DFT results

With LDA, we obtain for AgAuS4SnSr in C2 an effective mass of electrons of 0.35 mₑ.

Calculations on Sr2CaPbSe4 in P2/m with PBEsol (remark: doubtful) yield an effective mass of electrons of 0.42 mₑ.

With optB88-vdW, we obtain for W4S6TeSe in Pm (remark: doubtful) an effective mass of electrons of 0.69 mₑ.

With LDA, we obtain for a nanosheet of BrINbSe2 in P-1 (4 layers) (remark: doubtful: the result may have an error that comes from the set-up or the analysis) an effective mass of electrons of 0.84 mₑ.